Relaxed structures from a DFT study of an O vacancy near the interface of amorphous La2O3 on amorphous SiO2

They can include metastable forms and reference structures, such as a clean host or a free molecule. Learned potentials proposed many of the starting structures, and made any amorphous part.

A periodic cell (La36O123Si35, charge +2), relaxed in r2SCAN:
194
Lattice="11 0 0 0 11 0 0 0 26.0342" pbc="T T T"
La 4.864 10.279 0.063
O 5.8 7.986 0.217
La 1.291 0.79 0.343
O 1.034 8.071 0.448
O 2.728 3.409 0.607
O 7.343 10.885 0.681
O 9.928 0.386 0.835
La 8.649 2.945 0.781
La 10.248 6.445 0.878
O 0.141 3.226 0.979
O 3.002 10.521 1.123
O 6.094 3.147 1.507
La 2.778 6.679 1.453
O 8.713 4.954 2.227
La 7.3 8.657 2.352
O 5.342 10.146 2.424
O 9.626 8.211 2.591
O 0.749 5.789 2.666
O 1.352 1.043 2.894
O 8.598 2.037 2.901
La 2.665 3.367 2.968
La 6.492 4.881 3.147
O 4.109 5.358 3.08
La 6.382 1.115 3.183
La 10.096 0.049 3.278
O 2.715 8.073 3.364
La 3.052 10.476 3.468
O 4.091 1.844 3.788
La 10.234 3.977 3.878
O 6.553 7.261 4.046
O 7.957 10.271 4.057
La 0.37 7.567 4.192
O 6.739 3.425 4.93
O 1.437 3.538 4.905
O 0.554 9.888 4.868
O 10.149 1.732 5.04
La 4.222 7.039 5.002
O 10.312 5.613 5.532
O 5.959 0.747 5.613
La 1.201 1.376 5.91
La 4.722 2.82 5.901
La 7.561 8.853 5.978
La 8.129 1.572 6.08
O 4.025 5.051 6.15
O 1.974 7.338 6.088
O 3.012 10.826 6.233
La 1.698 5.11 6.795
O 5.452 8.341 6.784
La 1.436 9.319 7.173
O 9.131 8.106 7.544
O 7.707 10.715 7.521
O 1.849 2.823 7.707
O 8.899 3.168 7.685
La 9.112 5.7 7.653
La 5.026 10.588 7.655
O 0.025 0.328 7.972
O 5.247 2.19 8.184
O 0.032 5.294 8.595
O 3.091 9.196 8.72
O 2.96 5.497 9.029
La 10.883 2.575 9.096
La 9.328 10.044 9.121
La 4.593 7.329 9.165
La 7.258 2.821 9.309
La 3.382 3.12 9.442
O 5.678 9.366 9.679
O 7.975 4.947 9.789
O 9.043 1.5 10.158
La 1.231 6.098 10.517
O 0.255 8.886 10.552
O 2.517 1.318 10.739
O 1.19 3.733 10.698
La 2.494 9.922 10.928
O 5.971 6.812 11.208
O 3.165 7.523 11.19
O 8.539 9.964 11.432
O 6.528 2.494 11.588
O 4.14 3.88 11.622
La 6.361 9.076 11.786
La 7.904 5.518 12.012
La 8.566 1.244 12.371
O 4.637 10.635 12.393
Si 5.399 3.261 12.466
La 1.999 2.687 12.563
O 10.597 6.36 12.599
La 10.242 8.854 12.697
La 4.246 6.253 12.841
O 0.065 1.518 13.055
O 1.879 5.178 13.106
O 8.857 3.543 13.159
O 6.024 4.561 13.189
O 1.498 9.81 13.165
O 8.115 7.664 13.333
O 4.637 2.156 13.434
Si 4.681 0.532 13.713
Si 0.519 5.74 13.792
O 5.635 7.809 13.977
O 9.535 10.769 14.062
O 6.08 0.266 14.536
Si 10.625 0.876 14.499
O 3.307 0.313 14.551
Si 7.111 7.792 14.625
Si 2.033 10.294 14.603
Si 9.426 3.625 14.67
O 10.737 4.607 14.664
O 0.923 6.959 14.85
O 9.887 2.156 15.231
O 0.867 0.203 15.318
O 3.462 6.397 15.418
O 2.504 8.973 15.427
O 7.412 9.183 15.412
O 8.234 4.153 15.644
O 7.417 6.628 15.709
Si 2.185 7.429 15.756
Si 6.681 10.53 15.881
O 5.605 4.822 16.152
Si 7.205 5.176 16.363
O 7.753 0.474 16.632
Si 4.189 5.45 16.595
O 3.082 4.32 16.942
O 5.446 10.226 16.879
O 2.024 7.348 17.366
O 0.926 2.931 17.715
O 4.426 6.434 17.856
Si 8.248 1.168 17.999
O 9.855 1.365 18.035
O 7.555 5.164 17.958
O 7.51 2.595 18.185
Si 2.349 3.544 18.165
Si 3.278 7.449 18.416
Si 5.155 9.884 18.432
O 3.866 8.931 18.514
O 3.36 2.367 18.602
Si 10.708 2.559 18.724
O 9.709 3.829 18.924
Si 8.087 3.942 18.885
O 6.474 9.164 19.087
O 4.811 0.247 19.237
O 7.876 0.317 19.31
O 1.964 4.529 19.401
Si 3.717 1.303 19.761
O 2.818 6.953 19.858
Si 7.563 9.926 20.027
O 2.388 0.509 20.238
O 0.309 2.122 20.173
O 8.972 9.18 20.344
O 7.547 4.044 20.41
Si 2.506 5.529 20.545
Si 1.05 0.967 21.043
O 4.334 2.166 20.997
O 3.866 4.844 21.094
O 0.008 10.75 21.197
O 0.254 8.143 21.307
Si 10.205 9.37 21.402
O 6.779 10.227 21.41
O 1.485 5.882 21.765
Si 4.359 3.526 21.864
Si 7.419 3.757 21.985
Si 1.294 7.414 22.312
O 2.796 8.078 22.282
O 7.985 2.289 22.447
O 5.845 3.79 22.429
O 1.573 1.529 22.474
O 8.163 4.918 22.819
O 9.542 9.366 22.875
Si 6.246 10.105 22.893
O 4.7 9.676 23.101
O 3.426 3.342 23.191
Si 3.848 8.334 23.454
O 6.317 0.544 23.644
Si 2.375 2.18 23.718
O 7.109 9.027 23.736
O 4.9 7.159 23.785
Si 7.557 1.601 23.861
O 0.828 7.62 23.852
Si 8.668 8.667 24.009
O 8.869 7.082 24.121
Si 8.257 5.577 24.287
O 8.76 0.762 24.578
O 1.208 2.925 24.622
O 3.258 1.292 24.736
O 0.895 10.168 24.81
O 7.065 2.707 24.898
O 6.758 5.742 24.945
O 3.063 8.611 24.872
Si 1.357 8.676 25.027
Si 5.498 6.74 25.261
O 9.177 4.841 25.352
O 9.026 9.243 25.492
La 4.938 3.479 25.573
O 1.213 5.435 25.887
Si 8.759 10.806 25.934
Si 1.262 3.856 26.006
O 4.455 5.735 25.973

A periodic cell (La36O123Si35, charge +2), relaxed in r2SCAN:
194
Lattice="11 0 0 0 11 0 0 0 26.0342" pbc="T T T"
La 4.84 10.308 0.018
Si 1.282 3.871 0.094
O 5.634 7.981 0.19
La 1.288 0.807 0.436
O 0.952 8.124 0.391
O 7.316 10.92 0.687
O 9.902 0.424 0.838
La 8.605 2.975 0.782
O 2.69 3.353 0.794
La 10.295 6.41 0.9
O 0.065 3.322 1.039
O 2.984 10.424 1.103
La 2.847 6.93 1.325
O 6.098 3.213 1.579
O 8.707 4.984 2.261
La 7.272 8.646 2.339
O 5.336 10.155 2.402
O 9.624 8.227 2.598
O 0.873 5.811 2.69
O 4.278 5.673 2.837
O 1.255 0.835 2.891
O 8.567 2.053 2.912
La 2.864 3.789 3.15
La 6.374 1.12 3.164
La 6.571 4.897 3.261
La 10.063 10.946 3.271
O 2.712 8.148 3.379
La 3.079 10.51 3.453
O 4.074 1.932 3.784
La 10.252 3.876 3.829
O 7.899 10.23 4.028
O 6.619 7.285 4.107
La 0.364 7.532 4.207
O 1.342 3.461 4.842
La 4.205 7.088 4.912
O 10.124 1.653 5.028
O 6.758 3.404 5.049
O 0.467 9.82 4.971
O 3.83 4.852 5.509
O 10.343 5.559 5.53
O 5.942 0.692 5.59
La 1.193 1.31 5.843
La 4.718 2.675 5.937
La 7.569 8.806 5.966
La 8.131 1.547 6.079
O 2.011 7.289 6.081
O 3.029 10.786 6.22
La 1.682 5.043 6.714
O 5.459 8.27 6.805
La 1.46 9.278 7.178
O 7.712 10.687 7.521
O 1.913 2.772 7.64
La 9.142 5.653 7.638
O 9.124 8.054 7.557
O 8.96 3.111 7.701
La 5.052 10.524 7.676
O 0.053 0.277 7.988
O 5.284 2.123 8.232
O 0.078 5.272 8.565
O 3.14 9.179 8.734
O 3.056 5.435 8.894
La 10.934 2.492 9.068
La 9.332 9.996 9.111
La 4.644 7.304 9.185
La 7.304 2.78 9.315
La 3.403 3.066 9.429
O 5.744 9.333 9.684
O 7.983 4.921 9.786
O 9.092 1.47 10.167
La 1.274 6.052 10.47
O 0.288 8.85 10.549
O 2.501 1.276 10.726
O 1.243 3.713 10.664
La 2.501 9.89 10.924
O 6.002 6.8 11.231
O 3.181 7.451 11.164
O 8.573 9.937 11.435
O 6.557 2.459 11.593
O 4.17 3.853 11.598
La 6.397 9.067 11.804
La 7.93 5.502 12.008
La 8.602 1.224 12.376
O 4.65 10.613 12.389
Si 5.422 3.236 12.452
La 2.023 2.663 12.551
O 10.624 6.327 12.564
La 10.271 8.825 12.697
La 4.274 6.226 12.85
O 0.091 1.514 13.071
O 1.901 5.141 13.096
O 8.869 3.525 13.166
O 6.042 4.536 13.179
O 1.514 9.796 13.166
O 8.137 7.661 13.349
O 4.644 2.137 13.418
Si 4.696 0.514 13.706
Si 0.539 5.714 13.769
O 5.651 7.803 13.98
O 9.565 10.753 14.066
O 3.327 0.295 14.549
O 6.099 0.259 14.527
Si 10.647 0.865 14.512
Si 7.125 7.792 14.636
Si 2.052 10.278 14.605
Si 9.44 3.612 14.676
O 10.749 4.598 14.655
O 0.942 6.946 14.816
O 9.904 2.144 15.242
O 0.89 0.188 15.326
O 3.471 6.373 15.411
O 2.521 8.952 15.421
O 7.41 9.181 15.433
O 8.251 4.15 15.65
O 7.426 6.623 15.712
Si 2.194 7.408 15.743
Si 6.691 10.541 15.888
O 5.616 4.811 16.153
Si 7.216 5.172 16.366
O 7.768 0.489 16.63
Si 4.196 5.434 16.598
O 3.09 4.302 16.948
O 5.448 10.271 16.886
O 2.022 7.322 17.351
O 0.919 2.923 17.732
O 4.428 6.428 17.85
Si 8.238 1.19 18.006
O 7.563 5.184 17.96
O 9.846 1.369 18.087
O 7.512 2.625 18.175
Si 2.337 3.554 18.178
Si 3.276 7.446 18.401
Si 5.129 9.904 18.429
O 3.849 8.935 18.47
O 3.341 2.388 18.655
Si 10.705 2.572 18.756
O 9.709 3.847 18.937
Si 8.089 3.964 18.892
O 6.441 9.179 19.091
O 4.763 0.247 19.256
O 7.807 0.354 19.307
O 1.931 4.573 19.379
Si 3.695 1.315 19.807
O 2.831 6.968 19.853
Si 7.521 9.958 20.026
O 0.311 2.166 20.213
O 2.366 0.532 20.302
O 8.943 9.238 20.329
O 7.544 4.07 20.414
Si 2.472 5.553 20.54
O 4.328 2.168 21.041
Si 1.031 1.01 21.102
O 3.798 4.834 21.117
O 10.97 10.808 21.238
O 0.208 8.198 21.27
Si 10.164 9.424 21.399
O 6.742 10.248 21.413
O 1.438 5.936 21.739
Si 4.332 3.538 21.898
Si 7.395 3.803 21.991
O 2.744 8.146 22.242
Si 1.246 7.47 22.274
O 5.822 3.849 22.419
O 1.55 1.568 22.539
O 7.948 2.336 22.469
O 8.141 4.96 22.828
O 9.486 9.403 22.865
Si 6.204 10.144 22.894
O 4.651 9.732 23.1
O 3.426 3.345 23.241
Si 3.8 8.377 23.414
O 6.278 0.583 23.642
O 4.872 7.209 23.7
Si 2.37 2.196 23.788
O 0.766 7.686 23.808
O 7.059 9.072 23.756
Si 7.504 1.649 23.876
Si 8.624 8.709 24.01
O 8.832 7.128 24.118
Si 8.219 5.627 24.295
O 8.716 0.823 24.593
O 1.239 2.945 24.732
O 3.272 1.312 24.802
O 3.006 8.617 24.837
O 0.885 10.252 24.792
O 6.991 2.739 24.923
O 6.718 5.797 24.938
Si 1.296 8.744 24.979
Si 5.416 6.749 25.184
O 9.13 4.892 25.37
O 8.992 9.292 25.486
La 4.871 3.487 25.671
O 4.332 5.731 25.806
O 1.286 5.449 25.947
Si 8.732 10.852 25.936

A periodic cell (La36O123Si35, charge -1, net moment 1 μB), relaxed in r2SCAN:
194
Lattice="11 0 0 0 11 0 0 0 26.0342" pbc="T T T"
Si 1.381 3.893 0.036
O 4.605 5.638 0.034
La 4.891 10.407 0.126
O 5.747 7.967 0.357
O 0.957 8.147 0.375
La 1.415 0.842 0.504
O 7.481 10.771 0.676
O 10.037 0.418 0.78
La 8.754 2.991 0.766
O 2.72 3.296 0.795
O 0.139 3.364 0.934
La 10.395 6.37 0.94
O 2.987 10.303 1.165
La 2.901 7.037 1.381
O 6.308 3.311 1.498
O 8.82 4.945 2.253
La 7.271 8.849 2.452
O 5.4 10.337 2.517
O 1.017 6.044 2.614
O 9.594 8.242 2.567
O 8.609 1.94 2.811
La 6.458 5.235 2.8
O 4.114 5.664 2.927
O 1.323 0.907 2.952
La 6.327 1.453 3.147
La 2.572 3.827 3.243
La 10.074 10.956 3.244
O 2.796 8.238 3.438
La 3.145 10.547 3.53
O 4.042 2.215 4.002
O 6.474 7.391 4.074
La 0.242 7.534 4.216
La 9.549 3.825 4.285
O 8.026 10.126 4.39
O 6.912 3.792 4.51
O 0.913 3.588 4.843
O 0.445 9.81 4.875
O 10.049 1.538 5.016
La 4.073 7.061 4.983
O 3.519 4.829 5.547
O 6.113 1.062 5.606
O 10.053 5.736 5.661
La 1.184 1.39 5.768
La 5.12 3.138 5.922
O 1.845 7.296 6.072
La 7.511 8.501 6.054
O 2.931 10.749 6.166
La 8.296 0.978 6.322
La 1.441 5.061 6.699
O 5.291 8.29 6.805
La 1.183 9.277 7.128
O 8.722 3.086 7.522
O 9.439 8.156 7.505
O 1.654 2.769 7.644
O 7.425 10.29 7.647
La 4.861 10.523 7.617
O 10.69 0.357 7.771
La 9 5.795 7.843
O 5.097 2.076 8.197
O 10.936 5.13 8.602
O 2.873 9.103 8.629
O 2.848 5.439 8.884
La 10.68 2.596 8.993
La 4.468 7.23 9.089
La 7.125 2.828 9.238
La 9.314 9.888 9.197
La 3.263 3.047 9.319
O 5.21 9.377 9.817
O 8.248 4.674 9.959
O 8.909 1.434 10.057
La 1.144 5.969 10.48
O 0.234 9.086 10.533
O 2.567 1.224 10.711
O 1.139 3.637 10.669
La 2.612 9.841 10.864
O 5.887 6.724 11.157
O 3.035 7.354 11.161
O 4.125 3.815 11.523
O 8.472 10.016 11.487
O 6.494 2.412 11.559
La 6.356 8.98 11.701
La 7.952 5.529 11.983
La 8.543 1.253 12.291
Si 5.37 3.214 12.398
La 2.009 2.582 12.487
O 4.702 10.556 12.476
O 10.658 6.332 12.637
La 10.231 8.842 12.626
La 4.232 6.173 12.774
O 0.036 1.509 13.048
O 5.984 4.5 13.148
O 1.534 9.785 13.14
O 8.855 3.538 13.191
O 1.894 5.056 13.161
O 4.595 2.127 13.39
O 8.148 7.664 13.382
Si 4.69 0.52 13.736
Si 0.555 5.683 13.822
O 5.641 7.764 13.934
O 9.502 10.757 14.063
Si 10.596 0.856 14.48
O 3.308 0.303 14.571
O 6.075 0.358 14.616
Si 7.098 7.789 14.615
Si 2.033 10.28 14.576
Si 9.432 3.605 14.687
O 10.728 4.602 14.723
O 0.975 6.901 14.882
O 0.852 0.179 15.289
O 9.896 2.138 15.259
O 3.516 6.409 15.429
O 2.502 8.972 15.438
O 7.348 9.181 15.427
O 8.249 4.145 15.681
O 7.39 6.638 15.734
Si 2.224 7.422 15.756
Si 6.676 10.551 15.9
O 5.625 4.789 16.176
Si 7.219 5.177 16.369
Si 4.221 5.453 16.594
O 7.776 0.435 16.695
O 5.431 10.264 16.9
O 3.098 4.338 16.951
O 2.07 7.345 17.374
O 0.96 2.924 17.718
O 4.469 6.429 17.865
Si 8.268 1.171 18.037
O 7.567 5.18 17.971
O 9.877 1.363 18.087
O 7.54 2.607 18.191
Si 2.375 3.556 18.169
Si 3.319 7.442 18.422
Si 5.176 9.897 18.445
O 3.903 8.924 18.543
O 3.399 2.387 18.602
Si 10.736 2.58 18.729
O 9.742 3.858 18.888
Si 8.117 3.96 18.884
O 6.516 9.187 19.063
O 4.826 0.249 19.266
O 7.874 0.36 19.371
O 1.979 4.541 19.404
Si 3.748 1.328 19.772
O 2.856 6.947 19.861
Si 7.595 9.93 20.032
O 2.406 0.556 20.24
O 0.343 2.192 20.188
O 9.03 9.199 20.264
O 7.614 4.055 20.416
Si 2.51 5.537 20.562
O 4.378 2.187 20.992
Si 1.073 1.023 21.053
O 3.851 4.84 21.128
O 0.022 10.811 21.131
O 0.342 8.221 21.24
Si 10.253 9.414 21.338
O 6.816 10.143 21.424
O 1.466 5.925 21.748
Si 4.391 3.531 21.891
Si 7.462 3.769 21.997
Si 1.334 7.472 22.292
O 2.876 8.037 22.295
O 8.016 2.295 22.439
O 5.885 3.825 22.386
O 1.584 1.565 22.485
O 8.194 4.931 22.822
O 9.555 9.437 22.782
Si 6.294 10.08 22.925
O 4.753 9.641 23.12
O 3.485 3.3 23.21
Si 3.885 8.316 23.514
O 6.356 0.548 23.606
Si 2.409 2.166 23.755
O 0.811 7.75 23.79
O 7.18 9.032 23.772
Si 7.588 1.61 23.868
O 4.92 7.145 23.892
O 8.998 7.112 23.927
Si 8.763 8.689 23.954
Si 8.358 5.65 24.264
O 8.794 0.759 24.553
O 3.286 1.247 24.739
O 1.314 2.971 24.665
O 0.967 10.307 24.785
O 7.096 2.723 24.885
O 3.038 8.621 24.872
O 6.929 5.923 24.993
Si 1.336 8.793 24.995
O 9.295 4.909 25.302
Si 5.56 6.72 25.362
O 9.198 9.252 25.404
La 4.905 3.274 25.739
O 1.441 5.47 25.898
Si 8.878 10.79 25.903

A periodic cell (La36O123Si35, charge +1, net moment 1 μB), relaxed in r2SCAN:
194
Lattice="11 0 0 0 11 0 0 0 26.0342" pbc="T T T"
Si 1.372 3.849 0.049
O 4.57 5.723 -0.002
La 4.897 10.429 0.038
O 0.936 8.139 0.348
O 5.703 8.064 0.275
La 1.334 0.823 0.478
O 7.402 10.811 0.567
O 9.961 0.421 0.818
La 8.709 2.932 0.756
O 2.735 3.301 0.813
La 10.377 6.327 0.847
O 0.117 3.314 0.928
O 3.031 10.424 1.11
La 2.851 7.01 1.348
O 6.1 3.189 1.544
O 8.788 4.949 2.173
La 7.245 8.943 2.418
O 5.399 10.538 2.455
O 0.958 6.027 2.554
O 9.524 8.401 2.658
La 6.471 5.239 2.788
O 1.298 0.876 2.947
O 8.589 2.003 2.854
O 4.131 5.704 2.897
La 2.688 3.81 3.27
La 10.043 10.981 3.297
La 6.373 1.469 3.44
O 2.751 8.27 3.366
La 3.148 10.588 3.485
O 6.464 7.435 3.994
O 4.037 2.151 4.105
La 9.683 3.853 4.178
La 0.264 7.567 4.152
O 7.875 10.314 4.371
O 6.916 3.916 4.571
O 0.994 3.591 4.828
La 4.075 7.123 4.923
O 0.334 9.812 4.948
O 10.092 1.613 5.067
O 3.543 4.922 5.503
O 10.075 5.75 5.601
La 1.254 1.412 5.778
O 6.17 1.27 5.98
O 1.847 7.322 6.002
La 7.626 8.51 5.993
La 5.173 3.354 6.074
O 3.002 10.602 6.095
La 8.412 1.033 6.476
La 1.457 5.103 6.689
O 5.465 8.069 6.847
La 1.296 9.279 7.114
O 1.73 2.805 7.632
O 8.774 3.139 7.617
O 7.503 10.214 7.6
La 4.945 10.319 7.612
O 9.251 7.997 7.678
O 10.739 0.338 7.803
La 8.989 5.658 7.756
O 5.419 4.153 8.32
O 10.928 5.155 8.576
O 2.979 9.086 8.613
O 2.768 5.544 8.849
La 10.775 2.594 9.06
La 4.584 7.032 9.142
La 9.381 9.859 9.196
La 7.118 2.976 9.321
La 3.333 3.195 9.323
O 5.299 9.257 9.811
O 8.287 4.816 10.021
O 8.992 1.397 10.081
La 1.139 6.089 10.458
O 0.189 8.72 10.521
O 1.225 3.689 10.629
O 2.553 1.216 10.699
La 2.769 9.856 10.835
O 6.012 6.69 11.186
O 3.145 7.325 11.156
O 8.536 9.849 11.423
O 6.544 2.449 11.606
O 4.152 3.818 11.565
La 6.366 8.946 11.757
La 7.962 5.441 12.15
La 8.561 1.18 12.275
Si 5.387 3.203 12.445
O 4.721 10.557 12.434
La 2.02 2.57 12.462
O 10.612 6.285 12.627
La 10.306 8.796 12.687
La 4.232 6.152 12.831
O 0.04 1.482 13.021
O 1.892 5.065 13.133
O 1.597 9.775 13.071
O 8.857 3.435 13.215
O 5.986 4.485 13.219
O 4.614 2.096 13.402
O 8.167 7.651 13.368
Si 4.724 0.488 13.729
Si 0.542 5.648 13.805
O 5.669 7.743 13.951
O 9.53 10.716 14.03
Si 10.627 0.818 14.459
Si 2.076 10.236 14.534
O 3.357 0.244 14.567
O 6.128 0.291 14.566
Si 7.132 7.764 14.629
Si 9.45 3.532 14.709
O 10.732 4.55 14.697
O 0.95 6.879 14.854
O 0.885 0.12 15.238
O 9.943 2.079 15.275
O 3.499 6.352 15.413
O 2.518 8.91 15.373
O 7.388 9.146 15.449
O 8.26 4.085 15.682
O 7.443 6.576 15.691
Si 2.212 7.376 15.738
Si 6.709 10.527 15.897
O 5.637 4.772 16.175
Si 7.237 5.134 16.368
Si 4.222 5.415 16.595
O 7.799 0.429 16.682
O 3.106 4.296 16.949
O 5.446 10.263 16.876
O 2.061 7.323 17.352
O 0.957 2.893 17.738
O 4.462 6.412 17.847
Si 8.274 1.155 18.041
O 7.594 5.161 17.962
O 9.883 1.338 18.122
O 7.551 2.594 18.194
Si 2.375 3.53 18.174
Si 3.314 7.43 18.399
Si 5.176 9.882 18.419
O 3.897 8.914 18.496
O 3.399 2.368 18.625
Si 10.745 2.552 18.765
O 9.748 3.828 18.934
Si 8.127 3.944 18.891
O 6.513 9.157 19.029
O 4.832 0.225 19.256
O 7.851 0.34 19.362
O 1.975 4.536 19.39
Si 3.755 1.298 19.779
O 2.862 6.943 19.846
Si 7.587 9.899 20.002
O 0.37 2.168 20.222
O 9.029 9.188 20.247
O 2.421 0.517 20.256
O 7.585 4.065 20.411
Si 2.517 5.529 20.54
O 4.383 2.156 21.009
Si 1.095 0.987 21.074
O 3.852 4.82 21.108
O 0.33 8.196 21.215
O 0.027 10.79 21.162
Si 10.247 9.393 21.322
O 6.8 10.089 21.398
O 1.491 5.92 21.744
Si 4.383 3.516 21.878
Si 7.437 3.801 21.989
Si 1.336 7.469 22.259
O 2.862 8.08 22.266
O 5.866 3.825 22.409
O 1.634 1.497 22.519
O 8.018 2.349 22.466
O 8.137 4.992 22.809
O 9.552 9.383 22.773
Si 6.309 10.052 22.902
O 3.479 3.304 23.213
O 4.756 9.662 23.152
Si 3.872 8.332 23.48
O 6.399 0.519 23.583
Si 2.45 2.134 23.768
O 4.912 7.152 23.832
O 0.819 7.74 23.767
O 7.177 8.987 23.755
Si 7.578 1.625 23.86
Si 8.762 8.671 23.96
O 9.016 7.095 24.057
Si 8.324 5.636 24.276
O 8.82 0.83 24.557
O 1.337 2.899 24.697
O 3.375 1.276 24.785
O 0.965 10.302 24.776
O 7.011 2.681 24.913
O 3.04 8.621 24.861
O 6.894 5.92 25.025
Si 1.331 8.782 24.965
O 9.237 4.825 25.286
Si 5.543 6.789 25.311
O 9.184 9.284 25.396
La 4.885 3.447 25.68
O 1.404 5.423 25.869
Si 8.842 10.815 25.873

A periodic cell (La36O123Si35), relaxed in r2SCAN:
194
Lattice="11 0 0 0 11 0 0 0 26.0342" pbc="T T T"
Si 1.38 3.868 0.044
La 4.911 10.381 0.089
O 5.714 8.044 0.25
O 0.97 8.155 0.363
La 1.363 0.839 0.481
O 7.426 10.807 0.598
La 8.736 2.957 0.73
O 10.002 0.39 0.789
O 2.745 3.302 0.794
O 0.137 3.303 0.92
La 10.365 6.386 0.902
O 3.027 10.426 1.132
La 2.866 6.982 1.384
O 6.144 3.175 1.49
O 8.772 4.93 2.184
La 7.283 8.856 2.447
O 5.395 10.436 2.43
O 9.578 8.234 2.55
O 0.966 6.03 2.584
O 8.652 1.967 2.779
La 6.459 5.166 2.836
O 1.328 0.906 2.947
O 4.125 5.63 2.892
La 6.421 1.395 3.331
La 2.646 3.751 3.277
La 10.075 10.963 3.262
O 2.808 8.237 3.406
La 3.146 10.569 3.524
O 4.1 2.144 4.007
O 6.447 7.385 4.009
La 9.633 3.817 4.192
La 0.25 7.527 4.194
O 7.951 10.203 4.29
O 6.956 3.718 4.504
O 0.94 3.561 4.846
O 0.41 9.797 4.887
O 10.032 1.558 5.028
La 4.09 7.039 4.97
O 3.514 4.782 5.498
O 10.094 5.73 5.612
O 6.153 1.091 5.73
La 1.163 1.406 5.831
La 5.173 3.201 6.005
O 1.866 7.297 6.05
La 7.424 8.507 6.086
O 2.92 10.771 6.158
La 8.36 1.006 6.434
La 1.445 5.069 6.701
O 5.236 8.401 6.741
La 1.28 9.289 7.102
O 8.736 3.094 7.584
La 4.881 10.593 7.647
O 1.631 2.793 7.69
La 8.955 5.691 7.739
O 9.194 8.036 7.678
O 7.434 10.29 7.686
O 10.672 0.319 7.775
O 5.099 2.083 8.255
O 10.949 5.166 8.598
O 2.893 9.173 8.655
O 2.84 5.525 8.875
La 10.689 2.684 9.099
La 4.537 7.212 9.076
La 9.339 9.879 9.185
La 7.105 2.915 9.285
La 3.278 3.122 9.338
O 5.228 9.377 9.851
O 8.919 1.422 10.085
O 8.393 4.701 10.052
La 1.143 6.093 10.444
O 0.165 8.743 10.554
O 2.565 1.248 10.719
O 1.161 3.704 10.69
La 2.717 9.865 10.874
O 6.004 6.75 11.177
O 3.115 7.385 11.179
O 8.512 9.886 11.449
O 6.51 2.434 11.592
O 4.137 3.831 11.559
La 6.34 8.989 11.758
La 7.96 5.452 12.088
La 8.537 1.207 12.286
Si 5.373 3.215 12.434
La 2 2.611 12.493
O 4.683 10.575 12.477
O 10.627 6.308 12.625
La 10.281 8.816 12.691
La 4.24 6.177 12.786
O 0.03 1.508 13.045
O 1.56 9.814 13.113
O 8.841 3.461 13.222
O 5.991 4.499 13.19
O 1.904 5.084 13.165
O 4.598 2.129 13.418
O 8.163 7.649 13.372
Si 4.696 0.522 13.754
Si 0.545 5.675 13.809
O 5.657 7.76 13.953
O 9.509 10.749 14.054
Si 10.606 0.848 14.48
O 3.33 0.29 14.603
O 6.105 0.332 14.588
Si 7.123 7.778 14.62
Si 2.051 10.277 14.568
Si 9.44 3.567 14.71
O 10.727 4.578 14.699
O 0.945 6.907 14.865
O 0.86 0.159 15.278
O 9.925 2.116 15.291
O 3.499 6.39 15.412
O 2.502 8.949 15.402
O 7.383 9.172 15.423
O 8.255 4.126 15.687
O 7.423 6.618 15.721
Si 2.209 7.407 15.74
Si 6.705 10.543 15.891
O 5.631 4.795 16.173
Si 7.228 5.166 16.373
Si 4.218 5.447 16.585
O 7.8 0.438 16.677
O 3.1 4.329 16.945
O 5.452 10.261 16.879
O 2.06 7.343 17.357
O 0.961 2.916 17.731
O 4.463 6.435 17.846
Si 8.28 1.17 18.027
O 7.582 5.179 17.97
O 9.889 1.354 18.111
O 7.555 2.608 18.175
Si 2.378 3.553 18.168
Si 3.313 7.449 18.401
Si 5.18 9.895 18.423
O 3.898 8.932 18.511
O 3.405 2.389 18.605
Si 10.747 2.57 18.754
O 9.749 3.845 18.919
Si 8.125 3.955 18.883
O 6.514 9.175 19.044
O 4.837 0.248 19.245
O 7.86 0.358 19.351
O 1.98 4.546 19.395
Si 3.761 1.323 19.764
O 2.857 6.956 19.845
Si 7.592 9.926 20.006
O 2.425 0.544 20.24
O 0.366 2.184 20.212
O 9.03 9.207 20.247
O 7.59 4.055 20.404
Si 2.519 5.545 20.544
O 4.391 2.183 20.988
Si 1.099 1.006 21.064
O 3.862 4.845 21.104
O 0.042 10.798 21.143
O 0.317 8.201 21.227
Si 10.249 9.411 21.324
O 6.812 10.143 21.399
O 1.488 5.929 21.745
Si 4.393 3.536 21.871
Si 7.45 3.784 21.984
Si 1.328 7.476 22.271
O 2.852 8.09 22.259
O 8.013 2.318 22.439
O 5.877 3.836 22.397
O 1.633 1.519 22.505
O 8.178 4.956 22.802
O 9.549 9.427 22.771
Si 6.297 10.077 22.896
O 4.747 9.671 23.104
O 3.482 3.318 23.194
Si 3.873 8.345 23.466
O 6.377 0.535 23.595
O 7.168 9.009 23.738
Si 2.449 2.156 23.761
O 4.913 7.162 23.803
O 0.822 7.746 23.78
Si 7.579 1.621 23.854
Si 8.752 8.685 23.939
O 8.999 7.109 23.966
Si 8.339 5.648 24.253
O 8.809 0.81 24.551
O 1.339 2.936 24.675
O 3.369 1.292 24.771
O 0.981 10.308 24.768
O 7.041 2.712 24.879
O 3.057 8.633 24.852
O 6.893 5.921 24.972
Si 1.349 8.792 24.977
O 9.257 4.883 25.29
Si 5.542 6.779 25.281
O 9.172 9.267 25.386
La 4.895 3.437 25.674
O 1.412 5.443 25.892
Si 8.851 10.802 25.877
O 4.565 5.713 25.992
